Calculated properties

crystal & system & functional & remark & D_0 [eV] \\
\hline
gas-phase dissociation Pd(NH2)(acac) → Pd(acac) + NH2 & acac: acetylacetonato & ωB97M-V//ωB97X-D3(BJ) & not checked against measurements & 2.06 \\